Within r2SCAN+rVV10, Ca₄GeI₄ [C2/m, #12] is found to have a NN Ca–Ge separation of 2.84 angstrom and a NN Ca–I separation of 3.19 angstrom.
ScTi2Al2 [P4/mbm] was studied in r2SCAN, where its NN Al–Al separation equals 2.64 angstrom, its NN Ti–Al separation equals 2.69 angstrom and its NN Sc–Al separation equals 2.96 angstrom.
Co₇Ti₆ [R3̄m, #166] was studied in r2SCAN, where its NN Co–Co separation equals 2.36 angstrom, its NN Ti–Ti separation equals 2.58 angstrom and its NN Ti–Co separation equals 2.62 angstrom.
SnCr₂K₂S₆ [C2/m, #12] was studied in r2SCAN, where its NN Cr–S separation equals 2.44 angstrom, its NN Sn–S separation equals 2.56 angstrom and its NN K–S separation equals 3.14 angstrom.
Within r2SCAN, ordered Sr₀.₅Ca₀.₅Zn [Amm2, #38] is found to have a NN Zn–Zn separation of 2.59 angstrom, a NN Ca–Zn separation of 3.13 angstrom and a NN Sr–Zn separation of 3.28 angstrom.
Within r2SCAN+rVV10, C20H14F4N4O2 [P-1] is found to have a NN H–N separation of 1.02 angstrom, a NN C–H separation of 1.08 angstrom, a NN C–O separation of 1.23 angstrom, a NN C–N separation of 1.33 angstrom, a NN C–F separation of 1.34 angstrom and a NN C–C separation of 1.38 angstrom.
C9H18AgClN6S3 [R3c] was studied in r2SCAN+rVV10, where its NN N–H separation equals 1.01 angstrom, its NN C–H separation equals 1.09 angstrom, its NN C–N separation equals 1.34 angstrom, its NN C–S separation equals 1.70 angstrom, its NN H–Cl separation equals 2.22 angstrom and its NN Ag–S separation equals 2.54 angstrom.
NbHf₃C₂N₂ [R3̄m, #166] was studied in r2SCAN, where its NN Hf–C separation equals 2.24 angstrom, its NN Hf–N separation equals 2.26 angstrom and its NN Nb–C separation equals 2.27 angstrom.
Within r2SCAN+rVV10, BiSb [R-3m] is found to have a NN Bi–Sb separation of 2.99 angstrom.
Within r2SCAN, YbF₂ [P4₂/mnm, #136] is found to have a NN Yb–F separation of 2.29 angstrom.
Au5In4Sn [I4/m] was studied in r2SCAN, where its NN Au–In separation equals 2.82 angstrom and its NN Au–Sn separation equals 2.83 angstrom.
Within r2SCAN, BaPtGa4 [Pmma] is found to have a NN Pt–Ga separation of 2.40 angstrom and a NN Ba–Ga separation of 3.39 angstrom.
Within r2SCAN, SrNiIrB2 [I-4m2] is found to have a NN Ir–B separation of 2.07 angstrom, a NN Ni–B separation of 2.07 angstrom and a NN Sr–B separation of 3.17 angstrom.
OsTlOCl₄ [C2/m, #12] was studied in r2SCAN+rVV10, where its NN Os–O separation equals 1.86 angstrom, its NN Os–Cl separation equals 2.33 angstrom and its NN Tl–Cl separation equals 3.14 angstrom.
Within r2SCAN, Sn₆V₆Hf [P6/mmm, #191] is found to have a NN V–V separation of 2.73 angstrom, a NN V–Sn separation of 2.75 angstrom and a NN Hf–Sn separation of 3.01 angstrom.
HoDyCBr₂ [P3m1, #156] was studied in r2SCAN+rVV10, where its NN Ho–C separation equals 2.52 angstrom, its NN Dy–C separation equals 2.53 angstrom, its NN Ho–Br separation equals 2.87 angstrom and its NN Dy–Br separation equals 2.89 angstrom.
PuTbNa₂Te₄ [P2/m, #10] was studied in r2SCAN+rVV10, where its NN Tb–Te separation equals 3.09 angstrom, its NN Pu–Te separation equals 3.13 angstrom and its NN Na–Te separation equals 3.20 angstrom.
Co₃MgP₂ [C2/m, #12] was studied in r2SCAN, where its NN Co–P separation equals 2.12 angstrom and its NN Mg–P separation equals 2.70 angstrom.
Within r2SCAN+rVV10, NpLi₂Br₆ [P3̄1c, #163] is found to have a NN Li–Br separation of 2.74 angstrom and a NN Np–Br separation of 2.76 angstrom.
PdAgRb₂F₆ [Fm3̄m, #225] was studied in r2SCAN, where its NN Pd–F separation equals 2.07 angstrom, its NN Ag–F separation equals 2.27 angstrom and its NN Rb–F separation equals 3.07 angstrom.
Within r2SCAN, Au₆CuPd₂ [C2/m, #12] is found to have a NN Au–Au separation of 2.75 angstrom, a NN Cu–Au separation of 2.77 angstrom and a NN Pd–Au separation of 2.77 angstrom.
Within r2SCAN+rVV10, LiCs₂Cl₃ [C2/c, #15] is found to have a NN Li–Cl separation of 2.35 angstrom and a NN Cs–Cl separation of 3.41 angstrom.
IrGaCl₆ [C2, #5] was studied in r2SCAN+rVV10, where its NN Ir–Cl separation equals 2.34 angstrom and its NN Ga–Cl separation equals 2.37 angstrom.
CuAgBaF₆ [P312, #149] was studied in r2SCAN, where its NN Cu–F separation equals 1.91 angstrom, its NN Ag–F separation equals 2.35 angstrom and its NN Ba–F separation equals 2.62 angstrom.
SrSn3I8 [R-3m] was studied in r2SCAN+rVV10, where its NN Sn–I separation equals 3.19 angstrom and its NN Sr–I separation equals 3.26 angstrom.
NpI₄O₁₂ [P4₂/n, #86] was studied in r2SCAN+rVV10, where its NN I–O separation equals 1.80 angstrom and its NN Np–O separation equals 2.34 angstrom.
Within r2SCAN, RhGaLi₄O₆ [C2, #5] is found to have a NN Rh–O separation of 1.95 angstrom, a NN Ga–O separation of 1.98 angstrom and a NN Li–O separation of 2.04 angstrom.
Within r2SCAN, GaVNb [Imma, #74] is found to have a NN V–V separation of 2.45 angstrom, a NN V–Ga separation of 2.55 angstrom and a NN Nb–Ga separation of 2.92 angstrom.
Within r2SCAN, SrNbP₂O₈ [C2/m, #12] is found to have a NN P–O separation of 1.50 angstrom, a NN Nb–O separation of 1.95 angstrom and a NN Sr–O separation of 2.59 angstrom.
Within r2SCAN, Au₁₂Mg₃Sc [P4/mmm, #123] is found to have a NN Mg–Au separation of 2.89 angstrom, a NN Au–Au separation of 2.90 angstrom and a NN Sc–Au separation of 2.92 angstrom.
C5H13N3O5 [P21] was studied in r2SCAN+rVV10, where its NN H–N separation equals 1.03 angstrom, its NN C–H separation equals 1.09 angstrom, its NN C–O separation equals 1.25 angstrom and its NN O–N separation equals 1.25 angstrom.
ZnK₆P₅ [Pmmn, #59] was studied in r2SCAN+rVV10, where its NN P–P separation equals 2.17 angstrom, its NN Zn–P separation equals 2.27 angstrom and its NN K–P separation equals 3.14 angstrom.